Calculated properties

Q: What does PBEsol give for UPdSn (10-10) [#194] (12.8 Å thick film)?
A: The density of states within about 0.2 eV of the Fermi energy is 1.548 states/eV per atom, the spin polarisation in the vicinity of the Fermi level is 60.69 % and the largest local magnetic moment (spin contribution) is 2.205 μB.

Task: estimate the PBEsol result for the (110) surface of Heusler TiNi2Ga [Fm-3m] (4.1 Å film).
Answer: density of states within about 0.2 eV of the Fermi energy 1.153 states/eV per atom

Q: What does HSE06 give for the (100) surface of SrAgCu [I-4m2] (8.5 Å film)?
A: The density of states within about 0.2 eV of the Fermi energy is 0.458 states/eV per atom.

Q: What does AM05 give for ScNbGe (001) [#129] (7.4 Å thick film)?
A: The density of states within about 0.2 eV of the Fermi energy is 0.897 states/eV per atom.

Q: What does HSE06 give for NiCu2Al2 (010) [#8] (5.3 Å thick film) (remark: doubtful)?
A: The density of states within about 0.2 eV of the Fermi energy is 0.277 states/eV per atom.

Q: What does r²SCAN give for Pt2Te (10-11) [#194] (12.6 Å thick film)?
A: The density of states within about 0.2 eV of the Fermi energy is 0.472 states/eV per atom.

Q: What does r²SCAN give for the (100) surface of YCuAs2 [I4/mmm] (5.8 Å film)?
A: The density of states within about 0.2 eV of the Fermi energy is 0.482 states/eV per atom.

Q: What does TM give for iridium diboride (100) [#59] (7.8 Å thick film)?
A: The density of states within about 0.2 eV of the Fermi energy is 0.247 states/eV per atom.

Q: What does HSE06 give for Au5Cu2 (001) [#15] (7.3 Å thick film) (remark: doubtful: the cells may differ in a second way, such as a distortion that only some of them made, so their differences needn't come from the stated change)?
A: The density of states within about 0.2 eV of the Fermi energy is 0.250 states/eV per atom.

Q: What does PBEsol give for the (11-20) surface of NiAgCu4Al2 [R3m] (4.1 Å film) (remark: doubtful)?
A: The density of states within about 0.2 eV of the Fermi energy is 0.406 states/eV per atom.

Task: estimate the rev-vdW-DF2 result for a (11-20) film of Sc2SiS (about 7 Å thick ({110} on the underlying cubic axes)).
Answer: density of states within about 0.2 eV of the Fermi energy 0.546 states/eV per atom

Task: estimate the vdW-DF-C09 result for SrMnIrP2 [#119].
Answer: density of states within about 0.2 eV of the Fermi energy 0.529 states/eV per atom